First-principles data

Crystal, Case, Functional, Remark, Result
gas-phase dissociative ionization e⁻ + AlMe2(OEt) → AlMe(OEt)⁺ + CH3 + 2 e⁻, -, CCSD(T)//ωB97X-D3(BJ), not checked against measurements, thermochemical threshold at 0 K 9.84 eV
"atomic F adsorbed on hydroxylated tetragonal SrTiO3(001), SrO-ended, with 3.3 OH that bridge two Sr and 3.3 lattice OH per nm²", coverage 0.83 per nm², HSE06-D3//r2SCAN+rVV10, "not checked against measurements; the real surface's reconstruction is left out; the surface is metastable, as it has a lower form; a bond of the surface opens", ΔE_ads (negative means binding) -2.65 eV; adsorption energy using one-half the total energy of free F2 as the zero -1.88 eV
"Mo(NtBu)2(NMe2)2 adsorbed on hydroxylated monoclinic ZrO2(-111), with 4.5 bridging OH per nm²", "coverage 0.56 per nm², intact", r2SCAN+rVV10, a bond of the surface opens, "surface deformation energy 1.37 eV; distortion energy of the adsorbate, E_dist,ads 2.26 eV; interaction energy of the strained adsorbate and surface in the distortion/interaction analysis -5.79 eV; non-local van der Waals contribution to the adsorption energy -1.18 eV"
a Si dangling bond (backed by three N) near the interface of Si3N4 on the polar faces of GaN, "5.1 Å into the amorphous Si3N4 from interface 2, the N face, (000-1), of GaN against Si3N4, total charge 0, reaction: Si• + H2 → Si-H + H", HSE06 + transition-state theory with a kT/h prefactor, one path at one site in one model; not checked against measurements, "log10 k_f (k_f in s⁻¹, ZPE-corrected) at 125 °C 8.9; log10 k_f (k_f in s⁻¹, ZPE-corrected) at 400 °C 10.8"
amorphous Si3N4 with 4.3 NH2 and 4.3 NH per nm², "reaction N-[C2H6ClSi]* + MoO2Cl2 → N-MoOCl2(O[C2H6ClSi])* at a full inhibitor layer of dichlorodimethylsilane (bound by SiMe2Cl2 + H* → SiC2H6Cl* + HCl; 2.6 per nm²), less one molecule per cell,, 1.16 nm² cell, gas at 10 Pa", transition-state theory on r2SCAN+rVV10, not checked against measurements; its edge-sharing tetrahedra may be unusually reactive; one patch of a glass that a learned potential made; the slab has a lower form; with estimated vibrations, log10 of the prefactor of the reaction from the adsorbed state in s⁻¹ at 400 °C 13.2; log10 of the rate constant from the adsorbed state in s⁻¹ at 400 °C -6.4
Mo(cyclo[CCHCHCHCHCH]) adsorbed on Mo(321) precovered with 7.2 C per nm², simulation cell of 1.11 nm² in the surface plane, r2SCAN+rVV10//rev-vdW-DF2, "the same calculation in rev-vdW-DF2 missed its lab check on clean surfaces; the surface itself rearranges; the layer rearranges into a higher form than its reference, and a lower one may exist", "formation energy relative to Mo(s), CH4(g) and H2(g) 5.19 eV; adsorption energy penalty vs. the clean surface (positive = weaker binding) -0.13 eV"
InP model cluster InCl2(H2O)-PH2 at the second transition state of its indium–phosphorus bond scission by HF in aqueous medium, "3 further explicit waters, etchant at 1 mol/L, a path on which the metal first binds the new group; at this point: H transfer", B3LYP-D4/C-PCM, -, length of the In–P bond to the leaving group 2.521 Å; abs(ν_imag) 894 1/cm
Ga vacancy with added 2 H near the interface of amorphous SiO2 on amorphous InGaZnO4 (model 2), at a depth of 2.4 Å in amorphous InGaZnO4 from interface 1, HISS, one site in one model; includes a wider rearrangement of the stack; the defect moves or rebonds away from this site; not checked against measurements, "reaction energy for defect passivation using H2 molecules as source or sink of atoms, Fermi level at the middle of the amorphous InGaZnO4 band gap (exothermic negative) -3.66 eV"
a-SiO2 slab with 4.1 surface OH per nm², "reaction OH* + Si(OH)(OtBu)3 → C12H27O4Si* + H2O (Si(OH)(OtBu)3 = tris(tert-butoxy)(hydroxy)silane), lateral cell area: 1.45 nm²", r2SCAN+rVV10, not checked against measurements; one patch of a glass that a learned potential made; the slab has a lower form, "reaction energy before product desorption, relative to the separated reactants -1.56 eV; reaction energy from the separated reactants to the separated products -0.79 eV; energy of the separated products relative to the separated reactants, with surface annealing -0.90 eV; desorption energy E_des of the gas-phase product 0.77 eV"
H-covered Si(100)-p(2×1) with all dimers doubly occupied (one H per dimer Si), "O atom (in C7H7O; bonded to C, and to Si of the surface) of reacted benzaldehyde (turned into C7H7O (with H from the slab, on Si)), 0.85 nm⁻² coverage", r2SCAN on r2SCAN+rVV10 geometries, other products may be lower, "ground-state partial charge on O from Bader analysis -1.39 e; Bader charge on core-ionised O, counting the hole's positive charge -0.81 e; number of electrons gained by the adsorbate on core-hole formation from Bader analysis, which overestimates the charge transfer 0.20"
complexation reaction [MnCl2(H2O)4] + Cl⁻ → [MnCl3(H2O)2]⁻ + 2 H2O in water, -, PBE0-D3(BJ)/SMD//B3LYP-D4 with no outer waters, the same calculation in ωB97M-V/SMD missed its lab check; the method's mean absolute error on like measurements is 8.8 log units, log stability constant (log₁₀ K) at 25 °C 7.7
orthorhombic Hf0.5Zr0.5O2(100) on amorphous SiO2, Si atom (bonded to 4 O at 1.60 to 1.64 Å; 6.4 Å into the amorphous SiO2 from the interface) in a stack, HSE, one small model of the interface; the alloy is an ordered stand-in, ground-state Si partial charge from intrinsic atomic orbitals 1.83 e
amorphous oxide with a metal composition of In:Ga:Zn = 1:1:4, "O atom (bonded to 1 Ga and 3 Zn at 1.90 to 2.15 Å), pristine, quenched model 4", LAK on r2SCAN geometries, such values missed their lab check; a learned potential made the glass, NQCC C_Q for ¹⁷O -2.74 MHz
gaseous TiEt⁻, "triplet, anion of: ethyltitanium", ωB97M-V//ωB97X-D3(BJ), "the singlet is spin-contaminated, so the true gap is probably about twice this", ΔE_elec(singlet − triplet) 0.42 eV
Cu substituting for Al at the Σ3 (112)[1-10] symmetric tilt grain boundary in RuAl with the CsCl structure, areal solute density 1/0.87 nm⁻², RPBE, "not checked against measurements; a lower, rearranged form isn't counted", "segregation energy at the most stable site, relative to a substitutional site in bulk RuAl (negative = favorable segregation) -0.34 eV"
amorphous InGaZnO4 of low density (5.24 g/cm³), "Ga atom (bonded to 4 O; 3.18 Å from the defect) at interstitial H (charge -1; as H on metal; nearest metals Ga at 1.6 Å, Zn at 3.1 Å, Zn at 3.2 Å, Ga at 3.2 Å and Zn at 3.3 Å)", r²SCAN, "such values missed their lab check; a learned potential made the glass; usually not the lowest form at this charge; the sign means little, as η is near 1", gallium-71 quadrupolar coupling C_Q 19.8 MHz; quadrupolar asymmetry parameter η_Q 0.97